Formula & Case & Method & Remark & Result \\
\hline
a-Al$_2$O$_3$/a-In$_3$GaZn$_2$O$_8$ interface with a nearby oxygen vacancy & 1.3 Å into the amorphous In3GaZn2O8 from interface 1, total charge 0, reaction: the O vacancy + H2 → 2 H on its cations & HISS + transition-state theory with a kT/h prefactor & one path at one site in one model; an end point may not be fully relaxed; not checked against measurements & log10 of the zero-point-corrected forward rate per second (at 125 °C) 4.9; log10 of the zero-point-corrected forward rate per second (at 400 °C) 8.4; log10 of the zero-point-corrected reverse rate per second (at 125 °C) -7.6; log10 of the zero-point-corrected reverse rate per second (at 400 °C) 1.0 \\
Ca/Hf co-substituted wurtzite GaN with cation-site fractions of 8.33% Ca and 8.33% Hf & (0001) film at -2% biaxial strain, one quasi-random Ga40Ca4Hf4N48 cell & DFT-PBEsol & not checked against measurements & lattice constant a 3.201 Å; lattice constant c 5.307 Å \\